Calculated properties

Formula; Case; Theory; Remark; Result
α-quartz SiO2(0001) with 9.7 geminal silanols per nm²; "etch step (*O)SiF3 + PF5(g) → *OPF4 + SiF4(g) (PF5 breaking the last Si-O back bond; once the site has reacted with 1 HF), 1.44 nm² cell"; rev-vdW-DF2//r2SCAN+rVV10; "not checked against measurements; other bonds change too"; "ΣE(isolated products) − ΣE(isolated reactants) -0.29 eV; energy of the adsorbed products relative to the separated reactants 1.85 eV"
CO-precovered Rh(111) (9.9 CO per nm²) with adsorbed CH3CHOH; 1.01 nm² cell; r2SCAN+rVV10//rev-vdW-DF2; "the same calculation in rev-vdW-DF2 missed its lab check on clean surfaces; includes a transfer of charge that depends on the cell, and is probably overstated; the slab's lower magnetic state isn't used"; ΔE_form with CH4, H2O and H2 gases as the energy reference 1.35 eV
In-Zn-O in the amorphous phase (In:Zn at. ratio 1:3); "Zn atom (bonded to 4 O; 2.62 Å from the defect) at interstitial H (charge -1; as H on metal; nearest metals In at 2.0 Å, In at 2.1 Å, Zn at 2.4 Å, Zn at 2.6 Å and Zn at 2.7 Å)"; LAK on r2SCAN geometries; "such values missed their lab check; a learned potential made the glass; usually not the lowest form at this charge"; QCC C_Q for Zn-67 15.0 MHz
gas-phase dissociative electron attachment e⁻ + MoO2(Me-amd) → MoO2⁻ + Me-amd; Me-amd: N,N'-dimethylacetamidinato; B2GP-PLYP-D3(BJ)//ωB97X-D3(BJ); not checked against measurements; thermochemical threshold at 0 K 3.42 eV
gas-phase dissociation GaMe2(CH2SiMe3)⁻ → GaMe(CH2SiMe3) + CH3⁻; -; ωB97M-V//ωB97X-D3(BJ); "not checked against measurements; the ion is at best metastable"; energy change on dissociation at 0 K 3.16 eV
gaseous ethylamine (EtNH2); C atom (bonded to 2 H, N and C), isolated molecule; RPBE ΔSCF on r2SCAN+rVV10 geometries; -; "C 1s CEBE (vs. vacuum, calibrated to one measured line) 291.46 eV; carbon 1s core-electron binding energy shift (ΔCEBE) from C bonded to 4 H in gaseous CH4 0.62 eV"
pristine C54 TiSi2(001); "C atom (bonded to 3 H and N; one of 4 alike) of intact adsorbed SiMe2(NMe2)2, coverage 0.64 per nm²"; PBEsol ΔSCF on r2SCAN+rVV10 geometries; "not checked against measurements; the thin slab distorts; the surface is metastable, as it has a lower form"; C 1s core-electron binding energy shift (ΔCEBE) from C attached to 3 H and one N in an isolated SiMe2(NMe2)2 molecule after adding the work function of the surface without adsorbate -0.97 eV
w-AlN:Sc with Sc at 50% of cation sites; stress-free, one quasi-random Al24Sc24N48 cell; r2SCAN meta-GGA; -; longitudinal wave velocity along the c axis at constant electric displacement 7.91 km/s
polar orthorhombic (Pca21) ZrO2 with Sc on 9.38% of the cation sites and V on 9.38% of the cation sites; stress-free, one quasi-random Zr26Sc3V3O64 cell; r2SCAN meta-GGA; linear only in small fields; "ε_r^S (static, mean) 32.4; ε_11^S (static, a = long axis) 27.1; static dielectric constant along b at fixed strain 34.7; ε_cc(0) at fixed strain, c being the polar axis 35.3"
beta-Si3N4; Mg substitutional on Si (Mg_Si), charge -2, atom: N with 2 Si at 1.65 Å and 1 Mg at 1.94 Å, 1.9 Å from the defect; PBEsol ΔSCF on r2SCAN geometries; such values missed their lab check; "N 1s XPS chemical shift vs. the equivalent site in the defect-free crystal -2.56 eV; ΔE_B(N 1s) relative to the perfect-crystal N site average -2.47 eV"
amorphous In-Zn oxide (In:Zn = 1:2); In atom (bonded to 6 O at 2.12 to 2.33 Å), defect-free, quenched sample 2; r2SCAN meta-GGA; "such values missed their lab check, which had only other elements; a learned potential made the glass"; "quadrupole coupling constant C_Q of ¹¹⁵In -158 MHz; asymmetry parameter η of the electric field gradient tensor 0.57"
amorphous La2Si2O7; reaction Si-O + H2O → Si-OH + H-O of one molecule with one Si-O bond, mean over 3 typical bonds; rev-vdW-DF2 on r2SCAN+rVV10 geometries; "barely checked against measurements; a learned potential made the glass; probably about 0.2 eV too low, to judge by coupled cluster on molecules; the search is unsure in glasses with a metal; at some sites the attacked bond doesn't fully break; a higher saddle may lie on the way; at some sites a higher saddle may lie on the way; at some sites it includes the molecule's move from another atom, where it may react more easily"; E_a (from the molecule's lowest state next to the bond) 1.23 eV
the gas-phase dissociative electron attachment e⁻ + ScCp2 → ScCp⁻ + Cp; -; ωB97M-V//ωB97X-D3(BJ); not checked against measurements; thermochemical threshold at 0 K 3.90 eV
process e⁻ + ScI2(OH) → ScI2 + OH⁻ (dissociative attachment, gas phase); -; CCSD(T)//ωB97X-D3(BJ); not checked against measurements; thermochemical threshold at 0 K 3.99 eV
bare Cu(111); ordered monolayer of the thiol C18H38S (R-SH → RS* + ½ H2, R = octadecyl), 5.21 molecules per nm², 2 per cell; r2SCAN+rVV10 on rev-vdW-DF2 geometries; not checked against measurements; φ (uncoated substrate) 4.95 eV
low-density amorphous InGaZnO4 (4.75 g/cm³); "Ga atom (bonded to 4 O; 3.99 Å from the defect) at interstitial H (charge -1; as H on metal; nearest metals Zn at 1.6 Å, Zn at 1.7 Å, Ga at 3.7 Å, In at 3.8 Å and Zn at 3.9 Å)"; HSE06 on r2SCAN geometries; "such values missed their lab check; a learned potential made the glass; usually not the lowest form at this charge; includes a lasting rearrangement of the glass"; quadrupole interaction constant C_Q of the ⁷¹Ga nucleus 31.6 MHz